DFT results

DFT-LDA predicts that a neutral Se vacancy (V_Se) (site 5 of 5) in a sheet of TiSn4Se10 (calculated in a cell of 30 atoms) has a work function of 5.26 eV.
DFT (PBEsol) gives Pb on the Al site (Pb_Al) in A15 triniobium aluminide [Pm-3n, #223] (1 in every 8 substituted) a substitutional energy of 0.99 eV.
r2SCAN meta-GGA predicts that Ta4Rh5In(110) surface [P4/mmm, #123] (8.1 Å thick film) has an average DOS within approximately ±0.2 eV of the Fermi level of 0.800 states/eV per atom.
DFT (PBEsol) gives RhAl3(0001) surface [P6_3/mmc, #194] (3.9 Å thick film) a work function of 3.44 eV.